First-principles data

[PBEsol+DMFT] Al₃Nb₂(100) (C2/m), d_slab = 3.5 Å: long-time d-shell moment in the paramagnet (maximum over sites) = 0.157 μB, maximum equal-time d-shell moment = 1.790 μB, quasiparticle mass enhancement = 1.125
[DFT (LDA)] AgPdSr₂, slab model of the (110) surface, thickness ~13 Å, Cu replacing the outermost Ag atoms: work function = 1.77 eV